Crystal; Symmetry; Theory; Mean density of states in a window of roughly ±0.4 eV centred on EF [states/eV per atom]
ThRhSi3; I4mm; optB88-vdW; 0.374